Simulation summary

| Compound | Functional | Remark | Relative energy of substitutional Ga, referenced to the most stable Ga state there [eV] | Energy of the Ga–vacancy pair on the Rh lattice sites above the Ga ground-state configuration there [eV] | Energy of the Ga interstitial/interstitialcy relative to the lowest-energy Ga configuration there [eV] |
|---|---|---|---|---|---|
| Ga diffusion along the Σ5 (210)[001] symmetric tilt grain boundary in fcc Rh | RPBE | the same calculation in r2SCAN missed its lab check | 0.00 | 1.05 | 0.59 |